{"formula": "ordered Hf₀.₅Zr₀.₅O₂", "sg": "P1̄", "case": "Re dopant on a Zr site, an ordered alloy", "xc": "HSE06", "remark": "a further charge may be stable", "highest stable defect charge state [e]": 3, "lowest stable charge state q [e]": -5}
{"formula": "cubic Sc2O3", "sg": "Ia-3", "case": "interstitial Ar", "xc": "DD-RSH-CAM", "remark": "the carriers may be the host's own; a lower state may be missing; the guest may have taken a host atom's site; this method missed its lab check", "highest stable defect charge state [e]": 2}
{"formula": "Al₇BN₈", "sg": "Cm", "case": "K dopant on an Al site, an ordered alloy, on the 4b site with 4 N neighbours at a mean 1.90 Å", "xc": "DD-RSH-CAM", "remark": "a further charge may be stable", "highest stable defect charge state [e]": 4}
{"formula": "CaF2", "sg": "Fm-3m", "case": "interstitial Cr", "xc": "DD-RSH-CAM", "remark": "a lower state may be missing; a further charge may be stable; the carriers may be the host's own; a charge may not be stable; this method missed its lab check", "highest stable defect charge state [e]": 4}
{"formula": "cristobalite-like germanium diselenide", "sg": "I4̄2d", "case": "Mo interstitial", "xc": "HSE06", "remark": "a lower state may be missing; a further charge may be stable; this method missed its lab check", "highest stable defect charge state [e]": 3, "lowest stable charge state q [e]": -3}
{"formula": "GeAsSe", "sg": "Pnna", "case": "interstitial Au", "xc": "r2SCAN+rVV10 with HSE06 band edges", "remark": "a lower state may be missing; a further charge may be stable", "highest stable defect charge state [e]": 1, "lowest stable charge state q [e]": -1}
{"formula": "ordered Mg₀.₇₅Cd₀.₂₅Te", "sg": "P4̄3m", "case": "Gd dopant on a Cd site, an ordered alloy", "xc": "HSE06", "remark": "a further charge may be stable; this method missed its lab check", "highest stable defect charge state [e]": 1, "lowest stable charge state q [e]": 0.00}
{"formula": "cubic boron arsenide", "case": "Sc dopant on a B site", "xc": "HSE06", "highest stable defect charge state [e]": 1, "lowest stable charge state q [e]": 0.00}
{"formula": "ordered Mg₀.₅Zn₀.₅Se", "sg": "P4̄m2", "case": "Bi dopant on a Se site, an ordered alloy", "xc": "HSE06", "remark": "a further charge may be stable; not checked against measurements", "highest stable defect charge state [e]": 3, "lowest stable charge state q [e]": -1}
{"formula": "rhombohedral bismuth(III) selenide", "case": "Be dopant on a Bi site", "xc": "DD-RSH-CAM", "remark": "a charge may not be stable; a further charge may be stable; this method missed its lab check", "highest stable defect charge state [e]": 1, "lowest stable charge state q [e]": -1}
{"formula": "ZrSiO4", "sg": "I41/amd", "case": "interstitial Ni", "xc": "r2SCAN with HSE06 band edges", "remark": "a lower state may be missing", "highest stable defect charge state [e]": 3}
{"formula": "galena (lead(II) sulfide)", "sg": "Fm3̄m", "case": "Mo interstitial", "xc": "HSE06", "remark": "a lower state may be missing; a further charge may be stable; this method missed its lab check", "highest stable defect charge state [e]": 4, "lowest stable charge state q [e]": 0.00}
{"formula": "PbZrO3", "sg": "Pbam", "case": "Li on Pb's site, on the 4g site with 4 O neighbours at a mean 2.50 Å", "xc": "HSE06", "remark": "not checked against measurements", "highest stable defect charge state [e]": 3, "lowest stable charge state q [e]": -1}
{"formula": "ZnTe", "sg": "F-43m", "case": "Gd on Zn's site", "xc": "HSE06", "remark": "this method missed its lab check", "highest stable defect charge state [e]": 1}
{"formula": "ordered In₀.₂₅Al₀.₇₅P", "sg": "P4̄3m", "case": "Sn dopant on an Al site, an ordered alloy", "xc": "HSE06", "remark": "a lower state may be missing; a further charge may be stable; this method missed its lab check", "highest stable defect charge state [e]": 1, "lowest stable charge state q [e]": 0.00}
{"formula": "α-arsenic selenide", "case": "Pt dopant on an As site, on the 4e site with 3 Se neighbours at a mean 2.42 Å", "xc": "r2SCAN+rVV10 with HSE06 band edges", "remark": "a further charge may be stable", "highest stable defect charge state [e]": 1, "lowest stable charge state q [e]": -3}
{"formula": "ordered ZnSe₀.₂₅S₀.₇₅", "sg": "P4̄3m", "case": "H dopant on a S site, an ordered alloy", "xc": "DD-RSH-CAM", "remark": "this method missed its lab check", "highest stable defect charge state [e]": 1, "lowest stable charge state q [e]": -1}
{"formula": "Ga3AlP4", "sg": "P-43m", "case": "F on P's site, an ordered alloy", "xc": "DD-RSH-CAM", "highest stable defect charge state [e]": 2}
{"formula": "Nb_Pt defect in a free-standing 1T-PtS₂ monolayer", "xc": "dielectric-dependent range-separated hybrid r2SCAN", "most positive thermodynamically stable charge [e]": 1, "minimum stable defect charge q_min [e]": -1}
{"formula": "rhombohedral BTO", "case": "Bi dopant on a Ti site", "xc": "DD-RSH-CAM", "remark": "this method missed its lab check", "highest stable defect charge state [e]": 1, "lowest stable charge state q [e]": -1}